First-principles data

amorphous ternary oxide containing indium and gallium in a mole ratio of 2 to 1, O atom (bonded to 2 In and 1 Ga; 2.75 Å from the defect) at an O vacancy holding one H (charge -1; as H on metal; the missing O was bonded to 3 In and 1 Ga; nearest metals In at 1.9 Å, Ga at 2.1 Å, In at 2.1 Å, In at 2.6 Å and In at 3.3 Å) by HSE06 on r²SCAN geometries (remark: such values missed their lab check; a learned potential made the glass; the structure isn't a minimum in HSE06; it may ionize in a larger cell; metals trap two of the electrons, and in HSE06 such forms are almost never as stable as charge +1) → quadrupole coupling C_Q of ¹⁷O 4.42 MHz
OH-terminated a-InGaZnO4, reconstructed, with 5.2 Cl/nm² substituted for OH, recoil ejection of GaCl from the surface, kick along the outward normal to the group GaCl as a whole with ligands that it shared with its neighbours, which has 3 Ga-O and 1 Cl-In bonds to the surface and whose Ga lies 3.27 Å below the highest atom, 1.16 nm² cell at 0 K by r²SCAN molecular dynamics (remark: not checked against measurements; a learned potential made the glass; the threshold for a recoil of one of its atoms alone could be quite different) → threshold recoil energy 15.1 eV, ratio of the threshold recoil energy to the frozen-atom removal energy 1.75
HN(CH3)2 adsorbed on Al/Cu-terminated η2-CuAl(001) (axes b < c < a) by RPBE//rev-vdW-DF2 (remark: the same calculation in rev-vdW-DF2 missed its lab check on binding energies) → harmonic free energy of adsorption at 10 Pa (200 °C) 0.63 eV, harmonic free energy of adsorption at 10 Pa (300 °C) 0.88 eV, harmonic free energy of adsorption at 10 Pa (400 °C) 1.13 eV
the reaction SiH2CH3* → SiHCH3* + H* on Si/Ti-terminated Ti5Si3(0001) by optB88-vdW//rev-vdW-DF2 (remark: not checked against measurements; the program warned about an electronic state) → reaction energy (each species adsorbed separately) -0.52 eV
the reaction CH3CH2I* → C2H5* + I* on Mo(110) precovered with 2.9 (CH3)3CN per nm², 1.75 nm² cell by r²SCAN+rVV10//rev-vdW-DF2 (remark: the same calculation in rev-vdW-DF2 missed its lab check on clean surfaces' barriers; any barrier to entering the layer is left out) → energy of the transition state relative to the gas-phase reactant -0.86 eV
gas-phase dissociation LaCl3(thf)⁺ → LaCl3⁺ + THF, thf: tetrahydrofuran by ωB97M-V//ωB97X-D3(BJ) (remark: not checked against measurements) → dissociation energy at 0 K 2.02 eV
gas-phase dissociative electron attachment e⁻ + MoCl4(thf)2 → MoCl3(thf)2 + Cl⁻, thf: tetrahydrofuran by ωB97M-V//ωB97X-D3(BJ) (remark: not checked against measurements) → thermochemical threshold energy at 0 K -0.75 eV
clean (100) surface of TiN, surface Ti atom (bonded to H and 5 N; 0.1 Å below the adsorbate-free surface's top heavy atom; one of 2 alike) beside intact adsorbed SiH3Cl, coverage 0.86 per nm² by RPBE ΔSCF on r²SCAN+rVV10 geometries (remark: its lab check passed, but had no case like this; its calibration, in a metal, may not carry over; at best metastable, as a reacted form is lower) → core-level Ti 2p3/2 binding energy (from the Fermi level, calibrated to one measured line) 454.73 eV